Al1 Mo1 O4 [Cmmm, No. 65] by r2SCAN+U -> heat of formation -2.55 eV per atom